First-principles data

compound	space group	theory	remark	a-axis length [Å]	ρ_calc [g/cm^3]	mean nearest-neighbour (NN) spacing [Å]
Cl6Cs2FeLi	Fm-3m	r²SCAN	not the ground state	10.13	3.461	2.668